[HSE06+SOC] In0.3125Ga0.6875P0.125Sb0.875/InAs on InAs(001): conduction band offset of InAs with respect to In0.3125Ga0.6875P0.125Sb0.875 = -0.722 eV, valence band offset of In0.3125Ga0.6875P0.125Sb0.875 with respect to InAs = 0.614 eV, calculated band gap Eg of In0.3125Ga0.6875P0.125Sb0.875 = 0.408 eV, calculated band gap Eg of InAs = 0.300 eV
[r2SCAN+rVV10] Ru(10-10) on a CuFeO2(11-20) substrate: minimum atom–atom distance between film and substrate = 2.10 Å, interface dipole (ID) = 0.48 eV
[r2SCAN+rVV10] In(101)/CdF2(111) stack: equilibrium interfacial distance d0 = 2.53 Å
[r2SCAN+rVV10 with HSE06 band edges] C2/m AlNbO4(20-1) on Cmc21 Y3GaO6(110): valence band offset of AlNbO4 with respect to Y3GaO6 = -0.39 eV, conduction band offset of AlNbO4 with respect to Y3GaO6 = -0.70 eV
[r2SCAN+rVV10] Cu(001)/CaO(110) stack (remark: this method failed a lab check: a work of adhesion's change between two substrates): work of interfacial separation per unit area = 1.66 J/m^2, Wad (capped at 2γ_metal) = 1.66 J/m^2, contact angle = 100 degrees
[r2SCAN+rVV10 with HSE06 band edges] LiTaO3(11-20) on MgS(100): valence band offset of LiTaO3 with respect to MgS = -3.04 eV, conduction band offset of LiTaO3 with respect to MgS = -1.63 eV
[r2SCAN+rVV10] ThP(100) on a ScPO4(110) substrate (remark: this method failed a lab check: work of separation): interface separation energy = 0.71 J/m^2
[r2SCAN+rVV10 with HSE06 band edges] CaF2(111) on La2SiO5(010): valence band offset of CaF2 with respect to La2SiO5 = -2.98 eV, conduction band offset of CaF2 with respect to La2SiO5 = 0.27 eV
[r2SCAN+rVV10] AlB2-type YSi2(10-11) on a WO3(001) substrate (remark: this method failed a lab check: work of separation): interface separation energy = 1.39 J/m^2
[r²SCAN] largely disordered OsPb on a-Al2O3 (remark: a learned potential made the glass; this method failed its lab check): effective metal work function = 3.913 eV
[r2SCAN+rVV10] rhombohedral MoS2(0001) on a 6H SiC(0001)B substrate: interface separation energy = 0.71 J/m^2, minimum atom–atom distance between film and substrate = 2.27 Å, interface dipole (ID) = -0.10 eV
[r2SCAN+rVV10] tetragonal ZrO2(001) on a SrRuO3(101) substrate (remark: an idealized interface; this method failed its lab check): inverse interface capacitance (electronic response only) = 1.4 m²/F, ΔEOT (frozen ions) = 0.5 Å
[r2SCAN+rVV10 with HSE06 band edges] BaWO4(001) on Cu3TaS4(100): valence band offset of BaWO4 with respect to Cu3TaS4 = -2.81 eV, conduction band offset of BaWO4 with respect to Cu3TaS4 = 0.56 eV
[r2SCAN+rVV10] Ag(001) on MoO2(−101) (tugarinovite structure): work of interfacial separation per unit area = 0.85 J/m^2, Wad (capped at 2γ_metal) = 0.85 J/m^2, contact angle = 110 degrees, equilibrium interfacial distance d0 = 2.08 Å
[r2SCAN+rVV10] Ni2Si(001) on a LuNiSb(110) substrate: minimum atom–atom distance between film and substrate = 2.32 Å, interface dipole (ID) = 0.69 eV
[r2SCAN+rVV10 with HSE06 band edges] Pt(001)/LiTaO3(10−10) stack: n-SBH = 2.18 eV
[HSE06] interstitial oxygen at the interface of germanium grown on (001)-oriented silicon, 1.69×10¹⁴ per cm² (remark: a nearly equal site gives another shift): E(interstitial in Si interior) − E(main interface site) = 0.06 eV, energy of the interstitial configuration at the interface, measured from the primary interface site = 0.00 eV, E(interstitial in Ge interior) − E(main interface site) = 1.68 eV
[r2SCAN+rVV10] Zr2Ni(110) on a LaMg3(111) substrate: interface separation energy = 3.10 J/m^2, minimum atom–atom distance between film and substrate = 2.60 Å, interfacial contact potential = -0.12 eV
[r2SCAN+rVV10] Pd4Se(100) on a GaF3(10-11) substrate (remark: this method failed a lab check: work of separation): interface separation energy = 1.01 J/m^2
[r2SCAN+rVV10] Mo(110) on W-ended WC(0001) (tungsten carbide structure): work of interfacial separation per unit area = 6.15 J/m^2, Wad (capped at 2γ_metal) = 6.15 J/m^2, contact angle = 35 degrees, equilibrium interfacial distance d0 = 2.33 Å
[r2SCAN with hybrid band edges] amorphous Al0.9Ta0.1O1.6 on GaN (remark: a learned potential made the glass): ΔEv (barrier for holes) = 1.542 eV
[r2SCAN+rVV10] Ta2Se3(10-1) on a LaPb3(110) substrate: interface separation energy = 1.02 J/m^2, minimum atom–atom distance between film and substrate = 3.02 Å, interfacial contact potential = 1.27 eV
[r²SCAN] crystalline W3Mo on a-HfSiO4, interfacial oxygen 7 nm⁻² (remark: a learned potential made the glass; this method failed its lab check): effective metal work function = 4.723 eV
[r2SCAN+rVV10] GaSe(0001) [P63/mmc] on an AlInP2(112) [zincblende (110)] substrate: interface separation energy = 0.22 J/m^2, minimum atom–atom distance between film and substrate = 3.53 Å, interface dipole (ID) = -0.09 eV